DFT results

| Compound | Case | Functional | Remark | Result |
|---|---|---|---|---|
| N2 molecule at an interstitial site in amorphous InGaZnO with an In:Ga:Zn ratio of 4:1:1 | mean over sites beside voids | HISS + transition-state theory with r²SCAN prefactors | a learned potential made the glass; not checked against measurements; a lower hop is often missed; one hop doesn't show how mobile it is | log₁₀(k/s⁻¹) of the lowest-barrier N2 migration hop at 100 °C, q = 0 -14.2; log₁₀(k/s⁻¹) of the lowest-barrier N2 migration hop at 250 °C, q = 0 -6.5; log₁₀(k/s⁻¹) of the lowest-barrier N2 migration hop at 400 °C, q = 0 -2.3 |
| hydrogen interstitial defect in a-In-Y-O, In/Y = 5/1 | mean over sites | HSE06 + transition-state theory with r²SCAN prefactors | a learned potential made the glass; not checked against measurements; leaves out hops that are too fast for the theory, which lowers the mean | log10 of the proton hop rate (s⁻¹) to another O, lowest-barrier hop, charge state +1, 400 °C 8.1 |
| one hydrogen atom at an oxygen vacancy site in amorphous InGaZnO4 with a low density of 5.24 g/cm³ | mean over sites | HSE06 + transition-state theory with r²SCAN prefactors | a learned potential made the glass; not checked against measurements | log10(k/s⁻¹) for the lowest-barrier M–H → hydroxyl conversion at 100 °C, q = +1 -3.0; log10(k/s⁻¹) for the lowest-barrier M–H → hydroxyl conversion at 250 °C, q = +1 1.6 |
| fluorine interstitial defect in a-Ga-Zn-O, Ga/Zn = 1/1 | mean over sites | HISS + transition-state theory with r²SCAN prefactors | a learned potential made the glass; not checked against measurements; a lower hop is often missed; one hop doesn't show how mobile it is | log10(rate/s⁻¹) of the lowest-barrier F hop to a new site, q = -1, T = 100 °C -2.3; log10(rate/s⁻¹) of the lowest-barrier F hop to a new site, q = -1, T = 250 °C 2.1; log10(rate/s⁻¹) of the lowest-barrier F hop to a new site, q = -1, T = 400 °C 4.5 |
| hydrogen interstitial defect in amorphous In-Ga-Zn oxide of metal composition In:Ga:Zn = 2:1:1 | mean over sites | DD-PBE0 + transition-state theory with r²SCAN prefactors | a learned potential made the glass; not checked against measurements; in r2SCAN it would probably ionise first at some sites | log10 of the hop rate (s⁻¹) for the lowest-barrier H jump between metal atoms, charge state -1, 100 °C 2.6 |
| interstitially incorporated N2 molecule in amorphous-phase In2O3 | mean over sites beside voids | HSE06 (relaxed in HSE06) + transition-state theory with r²SCAN prefactors | a learned potential made the glass; not checked against measurements; a lower hop is often missed; one hop doesn't show how mobile it is | log₁₀(k/s⁻¹) of the lowest-barrier N2 migration hop at 100 °C, q = 0 -7.3; log₁₀(k/s⁻¹) of the lowest-barrier N2 migration hop at 250 °C, q = 0 -1.6; log₁₀(k/s⁻¹) of the lowest-barrier N2 migration hop at 400 °C, q = 0 1.5 |
| N2 molecule at an interstitial site in amorphous InGaZnO with an In:Ga:Zn ratio of 1:2:1 | mean over sites beside voids | HSE06 (relaxed in HSE06) + transition-state theory with r²SCAN prefactors | a learned potential made the glass; not checked against measurements; a lower hop is often missed; one hop doesn't show how mobile it is | log₁₀(k/s⁻¹) of the lowest-barrier N2 migration hop at 100 °C, q = 0 -16.4; log₁₀(k/s⁻¹) of the lowest-barrier N2 migration hop at 250 °C, q = 0 -8.2; log₁₀(k/s⁻¹) of the lowest-barrier N2 migration hop at 400 °C, q = 0 -3.6 |
| an interstitial H2 molecule in amorphous In-Ga-Zn oxide (In:Ga:Zn = 3:1:1) | mean over sites beside voids | HSE06 (relaxed in HSE06) + transition-state theory with r²SCAN prefactors | a learned potential made the glass; not checked against measurements | log₁₀(k/s⁻¹) of the lowest-barrier H2 migration hop at 100 °C, q = 0 -1.9; log₁₀(k/s⁻¹) of the lowest-barrier H2 migration hop at 250 °C, q = 0 2.1; log₁₀(k/s⁻¹) of the lowest-barrier H2 migration hop at 400 °C, q = 0 4.4 |
| interstitial O in amorphous Ga-Zn oxide (Ga:Zn = 2:1) | mean over sites | HISS + transition-state theory with r²SCAN prefactors | a learned potential made the glass; not checked against measurements; a lower hop is often missed | log10 of the lowest-barrier hop rate per second, charge -2, spare oxide ion moving on, at 100 °C -0.8; log10 of the lowest-barrier hop rate per second, charge -2, spare oxide ion moving on, at 250 °C 3.3; log10 of the lowest-barrier hop rate per second, charge -2, spare oxide ion moving on, at 400 °C 5.5 |
| oxygen interstitial defect in amorphous In-Ga-Zn oxide of metal composition In:Ga:Zn = 5:1:3 | mean over sites | r²SCAN + transition-state theory | a learned potential made the glass; not checked against measurements; it may sooner change its charge at most sites; a lower hop is often missed | log10 of the lowest-barrier hop rate per second, charge -2, spare oxide ion moving on, at 100 °C 1.3; log10 of the lowest-barrier hop rate per second, charge -2, spare oxide ion moving on, at 250 °C 4.8; log10 of the lowest-barrier hop rate per second, charge -2, spare oxide ion moving on, at 400 °C 6.8 |
| O-site F in amorphous In-Zn mixed oxide ([In]:[Zn] = 1:2) | mean over sites | HSE06 + transition-state theory with r²SCAN prefactors | a learned potential made the glass; not checked against measurements; a lower hop is often missed; one hop doesn't show how mobile it is | log10(rate/s⁻¹) of the lowest-barrier F hop to a new site, q = +1, T = 100 °C -2.9; log10(rate/s⁻¹) of the lowest-barrier F hop to a new site, q = +1, T = 250 °C 1.7; log10(rate/s⁻¹) of the lowest-barrier F hop to a new site, q = +1, T = 400 °C 4.2 |